Relaxed structures from a DFT study of Al on Ge's site at the 90° Shockley partial in Ge (Fd-3m)

They can include metastable forms and reference structures, such as a clean host or a free molecule. Learned potentials proposed many of the starting structures, and made any amorphous part.

The defect in the dipole's cell (AlGe575, charge -1), relaxed in r2SCAN:
576
Lattice="19.6666 -19.7399 -0.006 21.9507 19.7399 -0.0039 0 0 16.0607" pbc="T T T"
Ge 17.183 -13.559 0.048
Ge 24.104 -13.558 0.04
Ge 19.494 -12.736 0.038
Ge 26.37 -12.689 0.03
Ge 12.454 -10.285 0.035
Ge 19.464 -10.274 -0.006
Ge 14.793 -9.45 -0.001
Ge 32.072 6.041 0.044
Ge 34.403 6.95 0.048
Ge 27.412 9.459 -0.003
Ge 29.752 10.291 0.031
Ge 15.833 12.701 0.029
Ge 22.709 12.748 0.037
Ge 18.1 13.57 0.04
Ge 25.021 13.57 0.047
Ge 21.935 -16.854 0.101
Ge 17.284 -16.021 0.091
Ge 7.799 -6.945 0.056
Ge 10.131 -6.041 0.05
Ge 10.12 -3.517 0.072
Ge 33.157 -3.025 0.102
Ge 5.274 -2.867 0.115
Ge 36.927 2.876 0.104
Ge 9.039 3.029 0.117
Ge 32.07 3.518 0.062
Ge 4.537 3.73 0.102
Ge 18 16.023 0.094
Ge 24.917 16.032 0.093
Ge 20.27 16.866 0.102
Ge 39.625 -0.412 0.194
Ge 2.583 0.424 0.202
Ge 4.939 -0.407 0.269
Ge 37.27 0.417 0.257
Ge 32.697 -0.642 0.51
Ge 9.486 0.651 0.549
Ge 30.316 -0.645 1.475
Ge 11.861 0.667 1.492
Ge 16.447 -0.415 1.764
Ge 23.396 -0.4 1.831
Ge 18.808 0.413 1.826
Ge 25.752 0.424 1.764
Ge 29.776 -10.225 1.938
Ge 32.091 -7.101 1.94
Ge 25.232 -6.984 1.94
Ge 20.667 -6.16 1.943
Ge 27.532 -6.179 1.916
Ge 20.78 -3.698 1.901
Ge 27.592 -3.739 1.872
Ge 13.73 -3.629 1.899
Ge 29.906 -3.034 1.855
Ge 16.134 -2.864 1.892
Ge 23.113 -2.854 1.888
Ge 19.1 2.866 1.889
Ge 26.073 2.875 1.893
Ge 12.306 3.048 1.864
Ge 21.433 3.709 1.899
Ge 28.471 3.659 1.905
Ge 14.62 3.753 1.877
Ge 14.678 6.193 1.919
Ge 21.543 6.172 1.941
Ge 16.979 6.998 1.941
Ge 10.12 7.101 1.938
Ge 12.436 10.228 1.948
Ge 15.992 -12.746 2.05
Ge 22.955 -12.729 2.041
Ge 15.97 -10.272 2.011
Ge 22.918 -10.273 1.995
Ge 18.3 -9.453 1.997
Ge 11.287 -9.422 2.043
Ge 25.209 -9.43 1.982
Ge 18.337 -6.988 1.953
Ge 11.303 -6.912 2.045
Ge 34.358 -6.245 2.038
Ge 13.663 -6.115 1.959
Ge 28.538 6.136 1.965
Ge 7.849 6.257 2.049
Ge 30.902 6.92 2.039
Ge 23.873 6.999 1.951
Ge 16.999 9.443 1.983
Ge 30.918 9.43 2.041
Ge 23.906 9.465 1.995
Ge 19.29 10.287 1.994
Ge 26.236 10.284 2.009
Ge 19.251 12.743 2.04
Ge 26.211 12.757 2.049
Ge 18.478 -16.847 2.107
Ge 20.769 -16.017 2.099
Ge 13.666 -13.589 2.065
Ge 20.662 -13.56 2.052
Ge 6.586 -6.144 2.068
Ge 34.295 -3.812 2.095
Ge 6.506 -3.668 2.108
Ge 36.518 -2.885 2.107
Ge 8.826 -2.767 2.12
Ge 33.374 2.774 2.104
Ge 5.687 2.897 2.12
Ge 35.694 3.675 2.097
Ge 7.909 3.826 2.113
Ge 21.544 13.573 2.051
Ge 21.436 16.03 2.1
Ge 23.727 16.861 2.109
Ge 1.472 -0.415 2.204
Ge 40.741 0.429 2.193
Ge 36.151 -0.433 2.285
Ge 6.05 0.446 2.3
Ge 33.764 0.327 2.45
Ge 8.43 -0.324 2.486
Ge 12.927 -0.312 3.575
Ge 29.285 0.316 3.57
Ge 26.881 -0.41 3.744
Ge 15.325 0.424 3.746
Ge 19.925 -0.418 3.842
Ge 22.276 0.429 3.842
Ge 28.631 -9.44 3.947
Ge 28.632 -7.021 3.929
Ge 30.948 -6.319 3.929
Ge 24.119 -6.142 3.943
Ge 30.948 -3.916 3.892
Ge 17.284 -3.698 3.907
Ge 24.225 -3.682 3.9
Ge 19.645 -2.873 3.904
Ge 26.544 -2.858 3.874
Ge 12.559 -2.761 3.898
Ge 29.643 2.771 3.895
Ge 15.67 2.869 3.876
Ge 22.564 2.884 3.904
Ge 17.988 3.696 3.899
Ge 24.924 3.71 3.905
Ge 11.257 3.932 3.898
Ge 18.092 6.155 3.943
Ge 11.262 6.333 3.934
Ge 13.579 7.031 3.934
Ge 26.372 -12.686 4.045
Ge 19.464 -10.273 4.009
Ge 26.341 -10.252 3.994
Ge 14.793 -9.449 4.014
Ge 21.775 -9.443 3.997
Ge 14.825 -6.964 3.972
Ge 21.809 -6.982 3.955
Ge 17.18 -6.164 3.956
Ge 25.027 6.177 3.955
Ge 20.402 6.996 3.953
Ge 27.379 6.985 3.973
Ge 13.581 9.449 3.956
Ge 20.433 9.457 3.996
Ge 27.41 9.466 4.015
Ge 15.87 10.265 3.996
Ge 22.744 10.286 4.008
Ge 29.752 10.293 4.047
Ge 15.836 12.7 4.046
Ge 21.937 -16.853 4.115
Ge 17.286 -16.02 4.106
Ge 17.184 -13.558 4.063
Ge 24.105 -13.556 4.056
Ge 19.495 -12.735 4.053
Ge 12.454 -10.283 4.05
Ge 7.798 -6.943 4.071
Ge 10.131 -6.04 4.066
Ge 10.119 -3.517 4.088
Ge 33.17 -3.018 4.118
Ge 5.276 -2.866 4.13
Ge 36.93 2.877 4.118
Ge 9.038 3.029 4.133
Ge 32.085 3.524 4.078
Ge 4.539 3.731 4.117
Ge 32.073 6.047 4.06
Ge 34.406 6.952 4.064
Ge 22.71 12.748 4.052
Ge 18.103 13.57 4.055
Ge 25.022 13.572 4.062
Ge 18.001 16.024 4.109
Ge 24.919 16.033 4.107
Ge 20.271 16.867 4.115
Ge 39.623 -0.411 4.205
Ge 2.588 0.426 4.216
Ge 4.942 -0.406 4.284
Ge 37.265 0.416 4.268
Ge 32.722 -0.638 4.544
Ge 9.486 0.651 4.565
Ge 30.346 -0.652 5.502
Ge 11.861 0.666 5.508
Ge 16.444 -0.415 5.779
Ge 23.401 -0.401 5.841
Ge 18.803 0.413 5.842
Ge 25.763 0.424 5.779
Ge 32.087 -7.086 5.949
Ge 27.534 -6.177 5.934
Ge 20.78 -3.697 5.916
Ge 27.593 -3.737 5.893
Ge 13.73 -3.629 5.914
Ge 29.908 -3.034 5.881
Ge 16.133 -2.864 5.908
Ge 23.114 -2.854 5.906
Ge 19.098 2.866 5.904
Ge 26.075 2.875 5.906
Ge 12.307 3.047 5.88
Ge 28.48 3.64 5.913
Ge 21.43 3.711 5.915
Ge 14.62 3.751 5.894
Ge 14.68 6.19 5.936
Ge 15.972 -10.271 6.026
Ge 22.92 -10.272 6.01
Ge 29.776 -10.222 5.953
Ge 18.301 -9.452 6.012
Ge 25.21 -9.428 5.998
Ge 18.337 -6.987 5.968
Ge 25.233 -6.982 5.957
Ge 20.668 -6.159 5.958
Ge 13.663 -6.114 5.975
Ge 28.541 6.127 5.972
Ge 21.541 6.173 5.957
Ge 16.98 6.996 5.956
Ge 23.871 7.002 5.967
Ge 10.121 7.104 5.953
Ge 17.001 9.441 5.998
Ge 23.905 9.467 6.011
Ge 12.434 10.239 5.958
Ge 19.291 10.286 6.009
Ge 26.233 10.291 6.024
Ge 18.48 -16.846 6.121
Ge 20.771 -16.016 6.114
Ge 13.668 -13.587 6.081
Ge 20.663 -13.559 6.067
Ge 15.994 -12.745 6.065
Ge 22.956 -12.728 6.057
Ge 11.287 -9.422 6.059
Ge 11.303 -6.912 6.061
Ge 34.36 -6.244 6.053
Ge 6.586 -6.142 6.084
Ge 34.297 -3.812 6.116
Ge 6.506 -3.667 6.124
Ge 36.521 -2.885 6.122
Ge 8.825 -2.766 6.136
Ge 33.38 2.774 6.125
Ge 5.687 2.898 6.136
Ge 35.699 3.677 6.113
Ge 7.909 3.827 6.128
Ge 7.85 6.259 6.064
Ge 30.903 6.92 6.056
Ge 30.918 9.431 6.056
Ge 19.253 12.742 6.055
Ge 26.209 12.762 6.065
Ge 21.546 13.573 6.065
Ge 21.439 16.03 6.113
Ge 23.729 16.861 6.123
Ge 1.474 -0.415 6.215
Ge 40.745 0.43 6.202
Ge 36.162 -0.432 6.303
Ge 6.049 0.446 6.316
Ge 8.429 -0.323 6.502
Ge 33.778 0.33 6.485
Ge 12.927 -0.312 7.591
Ge 29.288 0.318 7.584
Ge 26.884 -0.408 7.763
Ge 15.326 0.423 7.763
Ge 28.634 -7.017 7.948
Ge 30.949 -6.315 7.946
Ge 30.952 -3.912 7.921
Ge 17.285 -3.698 7.922
Ge 24.228 -3.681 7.918
Ge 19.646 -2.873 7.92
Ge 26.548 -2.856 7.896
Ge 12.559 -2.761 7.914
Ge 19.924 -0.418 7.854
Ge 22.276 0.429 7.853
Ge 29.646 2.771 7.913
Ge 15.67 2.869 7.893
Ge 22.565 2.884 7.917
Ge 17.988 3.696 7.916
Ge 24.925 3.71 7.92
Ge 11.257 3.933 7.912
Ge 11.262 6.335 7.949
Ge 13.578 7.035 7.947
Ge 19.465 -10.272 8.025
Ge 26.341 -10.25 8.01
Ge 14.794 -9.448 8.03
Ge 21.776 -9.442 8.013
Ge 28.631 -9.437 7.963
Ge 14.826 -6.964 7.987
Ge 21.81 -6.981 7.971
Ge 17.18 -6.164 7.971
Ge 24.121 -6.14 7.96
Ge 18.092 6.155 7.96
Ge 25.028 6.177 7.968
Ge 20.402 6.996 7.97
Ge 27.379 6.984 7.98
Ge 13.579 9.454 7.967
Ge 20.433 9.457 8.013
Ge 27.41 9.466 8.024
Ge 15.871 10.263 8.009
Ge 22.744 10.287 8.024
Ge 21.935 -16.853 8.131
Ge 17.289 -16.018 8.121
Ge 17.185 -13.557 8.079
Ge 24.105 -13.555 8.071
Ge 19.497 -12.734 8.068
Ge 26.372 -12.685 8.06
Ge 12.455 -10.283 8.065
Ge 7.798 -6.943 8.086
Ge 10.131 -6.039 8.081
Ge 10.119 -3.517 8.103
Ge 33.174 -3.014 8.138
Ge 5.274 -2.866 8.146
Ge 36.934 2.878 8.134
Ge 9.039 3.03 8.148
Ge 32.089 3.523 8.096
Ge 4.538 3.731 8.132
Ge 32.075 6.047 8.076
Ge 34.407 6.952 8.08
Ge 29.752 10.293 8.062
Ge 15.838 12.696 8.059
Ge 22.709 12.749 8.068
Ge 18.104 13.568 8.068
Ge 25.021 13.573 8.079
Ge 18.006 16.021 8.123
Ge 24.917 16.034 8.124
Ge 20.274 16.866 8.128
Ge 39.635 -0.411 8.214
Ge 2.583 0.425 8.232
Ge 4.938 -0.406 8.3
Ge 37.288 0.42 8.277
Ge 32.726 -0.634 8.569
Ge 9.486 0.652 8.581
Ge 30.346 -0.633 9.525
Ge 11.861 0.667 9.523
Ge 16.447 -0.415 9.795
Ge 25.756 0.422 9.797
Ge 20.782 -3.697 9.932
Ge 27.602 -3.729 9.916
Ge 13.73 -3.629 9.929
Ge 29.918 -3.021 9.91
Ge 16.134 -2.864 9.923
Ge 23.116 -2.854 9.923
Ge 23.397 -0.401 9.851
Ge 18.808 0.413 9.857
Ge 19.1 2.866 9.919
Ge 26.075 2.873 9.919
Ge 12.307 3.048 9.895
Ge 21.433 3.709 9.93
Ge 28.474 3.653 9.923
Ge 14.62 3.754 9.908
Ge 14.679 6.193 9.95
Ge 15.972 -10.271 10.042
Ge 22.92 -10.271 10.026
Ge 29.776 -10.222 9.968
Ge 18.302 -9.452 10.027
Ge 25.211 -9.426 10.013
Ge 32.088 -7.088 9.964
Ge 18.338 -6.987 9.984
Ge 25.236 -6.98 9.973
Ge 20.668 -6.159 9.974
Ge 27.536 -6.17 9.952
Ge 13.663 -6.114 9.99
Ge 28.539 6.134 9.98
Ge 21.543 6.172 9.972
Ge 16.979 6.998 9.972
Ge 23.873 6.999 9.982
Ge 10.12 7.104 9.968
Ge 16.999 9.443 10.014
Ge 23.906 9.465 10.026
Ge 12.434 10.238 9.972
Ge 19.29 10.287 10.025
Ge 26.235 10.285 10.04
Ge 18.478 -16.847 10.139
Ge 20.769 -16.016 10.13
Ge 13.67 -13.587 10.097
Ge 20.663 -13.559 10.083
Ge 15.994 -12.744 10.08
Ge 22.956 -12.727 10.072
Ge 11.288 -9.422 10.074
Ge 11.304 -6.911 10.076
Ge 34.362 -6.249 10.064
Ge 6.586 -6.143 10.1
Ge 34.302 -3.822 10.13
Ge 6.505 -3.668 10.14
Ge 36.522 -2.888 10.132
Ge 33.385 2.772 10.143
Ge 35.7 3.678 10.128
Ge 7.909 3.827 10.143
Ge 7.85 6.259 10.079
Ge 30.902 6.922 10.07
Ge 30.919 9.431 10.07
Ge 19.25 12.743 10.072
Ge 26.21 12.758 10.08
Ge 21.543 13.574 10.082
Ge 21.435 16.031 10.13
Ge 23.726 16.861 10.14
Ge 8.825 -2.767 10.151
Ge 1.469 -0.415 10.234
Ge 40.737 0.429 10.223
Ge 5.687 2.898 10.151
Ge 36.181 -0.431 10.299
Ge 6.048 0.446 10.332
Ge 8.429 -0.324 10.517
Ge 33.82 0.331 10.491
Ge 12.928 -0.311 11.606
Ge 29.303 0.323 11.608
Ge 26.9 -0.392 11.771
Ge 15.327 0.424 11.777
Ge 17.286 -3.698 11.937
Ge 24.238 -3.678 11.933
Ge 19.646 -2.872 11.935
Ge 12.559 -2.761 11.929
Ge 26.557 -2.844 11.919
Ge 19.929 -0.418 11.871
Ge 22.282 0.427 11.87
Ge 29.63 2.77 11.911
Ge 15.67 2.87 11.907
Ge 22.568 2.882 11.933
Ge 17.989 3.696 11.931
Ge 24.929 3.707 11.936
Ge 11.257 3.933 11.927
Ge 19.464 -10.273 12.04
Ge 26.341 -10.252 12.025
Ge 14.794 -9.449 12.045
Ge 21.775 -9.442 12.028
Ge 28.63 -9.438 11.977
Ge 14.826 -6.964 12.002
Ge 21.811 -6.981 11.986
Ge 28.636 -7.019 11.962
Ge 30.949 -6.307 11.956
Ge 17.18 -6.164 11.986
Ge 24.121 -6.138 11.976
Ge 30.958 -3.907 11.953
Ge 18.092 6.155 11.974
Ge 25.03 6.174 11.984
Ge 11.262 6.335 11.963
Ge 13.578 7.036 11.962
Ge 20.403 6.996 11.985
Ge 27.383 6.976 11.999
Ge 13.579 9.454 11.981
Ge 20.433 9.457 12.027
Ge 27.412 9.459 12.042
Ge 15.868 10.267 12.027
Ge 22.744 10.286 12.039
Ge 21.935 -16.854 12.147
Ge 17.284 -16.021 12.138
Ge 17.183 -13.559 12.094
Ge 24.104 -13.556 12.086
Ge 19.495 -12.735 12.084
Ge 26.371 -12.686 12.075
Ge 12.455 -10.284 12.08
Ge 7.798 -6.944 12.101
Ge 10.131 -6.04 12.096
Ge 10.119 -3.517 12.118
Ge 33.183 -2.999 12.136
Ge 32.073 3.519 12.105
Ge 4.538 3.731 12.147
Ge 32.074 6.042 12.088
Ge 34.404 6.951 12.094
Ge 29.752 10.291 12.078
Ge 15.833 12.701 12.077
Ge 22.709 12.748 12.083
Ge 18.1 13.571 12.085
Ge 25.021 13.571 12.094
Ge 17.999 16.024 12.14
Ge 24.917 16.032 12.139
Ge 20.269 16.867 12.147
Ge 5.274 -2.867 12.161
Ge 39.622 -0.411 12.239
Ge 2.583 0.425 12.248
Ge 36.928 2.874 12.152
Ge 9.038 3.03 12.163
Ge 4.938 -0.407 12.315
Ge 37.264 0.412 12.303
Ge 32.701 -0.618 12.493
Ge 9.486 0.651 12.595
Al 30.375 -0.632 13.542
Ge 11.861 0.667 13.538
Ge 16.448 -0.415 13.809
Ge 25.769 0.419 13.811
Ge 20.782 -3.697 13.946
Ge 27.622 -3.746 13.926
Ge 13.731 -3.629 13.944
Ge 29.92 -3.01 13.943
Ge 16.134 -2.864 13.938
Ge 23.115 -2.854 13.934
Ge 23.407 -0.401 13.871
Ge 18.808 0.413 13.872
Ge 19.101 2.866 13.934
Ge 26.078 2.87 13.937
Ge 12.307 3.048 13.909
Ge 28.483 3.634 13.945
Ge 21.434 3.708 13.945
Ge 14.62 3.754 13.923
Ge 22.917 -10.275 14.041
Ge 29.776 -10.223 13.982
Ge 18.3 -9.454 14.042
Ge 25.207 -9.431 14.028
Ge 32.084 -7.088 13.975
Ge 18.337 -6.988 13.999
Ge 25.232 -6.987 13.987
Ge 20.667 -6.16 13.988
Ge 27.528 -6.18 13.965
Ge 13.663 -6.115 14.005
Ge 28.542 6.119 14.001
Ge 14.679 6.193 13.965
Ge 21.544 6.171 13.987
Ge 16.979 6.998 13.987
Ge 23.874 6.998 13.997
Ge 10.12 7.103 13.983
Ge 16.998 9.443 14.029
Ge 23.906 9.464 14.041
Ge 12.433 10.238 13.987
Ge 19.289 10.287 14.04
Ge 20.768 -16.018 14.145
Ge 13.665 -13.593 14.111
Ge 20.661 -13.561 14.098
Ge 15.99 -12.748 14.096
Ge 22.954 -12.73 14.087
Ge 15.97 -10.274 14.057
Ge 11.287 -9.423 14.089
Ge 11.303 -6.913 14.091
Ge 34.354 -6.239 14.083
Ge 6.586 -6.144 14.114
Ge 34.291 -3.807 14.138
Ge 35.687 3.67 14.144
Ge 7.849 6.258 14.094
Ge 30.902 6.917 14.084
Ge 30.918 9.428 14.086
Ge 26.236 10.283 14.055
Ge 19.25 12.743 14.086
Ge 26.21 12.756 14.095
Ge 21.543 13.573 14.097
Ge 21.435 16.03 14.146
Ge 18.477 -16.848 14.154
Ge 6.506 -3.669 14.155
Ge 36.516 -2.886 14.154
Ge 8.825 -2.767 14.166
Ge 1.469 -0.416 14.249
Ge 40.738 0.428 14.24
Ge 33.367 2.76 14.153
Ge 5.686 2.897 14.166
Ge 7.909 3.827 14.158
Ge 23.726 16.86 14.155
Ge 36.154 -0.435 14.34
Ge 6.049 0.445 14.346
Ge 8.429 -0.324 14.532
Ge 33.763 0.309 14.467
Ge 12.928 -0.311 15.621
Ge 29.27 0.334 15.597
Ge 26.888 -0.4 15.806
Ge 15.327 0.424 15.792
Ge 30.945 -3.951 15.942
Ge 24.231 -3.681 15.946
Ge 19.646 -2.873 15.949
Ge 26.549 -2.853 15.914
Ge 12.559 -2.761 15.943
Ge 19.929 -0.418 15.886
Ge 22.282 0.427 15.885
Ge 15.67 2.87 15.922
Ge 22.567 2.883 15.949
Ge 17.989 3.696 15.945
Ge 24.928 3.707 15.949
Ge 11.257 3.932 15.943
Ge 26.339 -10.255 16.04
Ge 21.774 -9.444 16.043
Ge 28.628 -9.445 15.994
Ge 14.826 -6.965 16.017
Ge 21.809 -6.982 16.001
Ge 28.631 -7.028 15.975
Ge 30.951 -6.343 15.986
Ge 17.18 -6.164 16.001
Ge 24.119 -6.141 15.988
Ge 17.285 -3.698 15.952
Ge 29.623 2.767 15.967
Ge 18.092 6.156 15.989
Ge 25.029 6.174 16
Ge 11.262 6.334 15.978
Ge 13.577 7.035 15.977
Ge 20.402 6.996 15.999
Ge 27.383 6.975 16.014
Ge 13.578 9.454 15.997
Ge 20.433 9.457 16.042
Ge 15.868 10.267 16.041
Ge 22.744 10.286 16.054
